Computed values

Calculations on an La_Hf–V_O pair at the 180° domain wall lying in the (110) plane of the polar o-phase (Pca2₁) of Hf0.5Zr0.5O2 (with the tetragonal pattern reversed and the polar layers in register, cations ordered in planes that alternate along c, charge +1, defect at (0, 0, 0) and (0.25, -0.25, -0.25) of the non-polar parent's cell, 3-fold O site, one defect per 74 Å² of wall, wall moving with oxygen crossing the cation plane) with r2SCAN on r2SCAN+rVV10 geometries (remark: not checked against measurements; depends on the cell's width) yield a total barrier to moving the same area of domain wall with no defect present of 0.262 eV.